{"formula": "monoclinic TaS3", "sg": "P21/m", "case": "neutral S vacancy, site 2e at 0.84 0.25 0.93, S-rich", "xc": "r²SCAN+rVV10", "unrelaxed formation energy E_f [eV]": 1.55, "ΔM_net [Bohr magnetons]": 0.0}
{"formula": "Ca9In3O2", "sg": "C2/m, monoclinic", "case": "neutral oxygen monovacancy, O-rich", "xc": "DFT-r2SCAN", "unrelaxed formation energy E_f [eV]": 7.11, "ΔM_net [Bohr magnetons]": 0.5}